Simulation summary

compound	symmetry	case	theory	remark	cleavage energy E_cl [J/m²]
Sb4S3SeTe2	Pm	sheet, 1 layer	PET-OMat-S+D3(BJ) (machine-learned potential)	-	0.35
hafnium zirconium sulfide (HfZrS₄)	#12	isolated sheet, layer count 2	r²SCAN+D3(BJ)	-	0.35
SnHfO3	R-3	sheet, 1 layer	LDA	-	0.28
MoWS₂Se₂	#8	isolated sheet, layer count 1	r²SCAN+rVV10	-	0.35
niobium selenide (NbSe₂)	#194	isolated sheet, layer count 2	PBE+D3(BJ)	-	0.66
ZnCl2	R-3m	sheet, 1 layer	rev-vdW-DF2	-	0.21
PbBr2	P3m1	sheet, 2 layers	rVV10	-	0.24
ε-GaTe	-	isolated sheet, layer count 1	PBEsol+D3	-	0.34
BiSrS₂F	#129	isolated sheet, layer count 1	r²SCAN+D3(BJ)	-	0.58
Nb₂InScS₄Se₄	#8	isolated sheet, layer count 2	r²SCAN+rVV10	-	0.33
BiSbTe₃	#10	isolated sheet, layer count 2	optB88-vdW	doubtful: it includes the strain energy of another functional's geometry	0.29
indium gallium sulfide (InGaS₂)	#160	isolated sheet, layer count 1	PET-OMat-S+D3(BJ) (machine-learned potential)	-	0.30
MoSeTe	C2/m	sheet, 2 layers	LDA	-	0.24
As₂Si₃O₉	#176	isolated sheet, layer count 2	PBE+D3(BJ)	-	0.46
Ga2SeS	C2/m	sheet, 1 layer	PBE+D3(BJ)	-	0.29
Hf2SnS6	C2/m	sheet, 2 layers	r²SCAN+D3(BJ)	-	0.32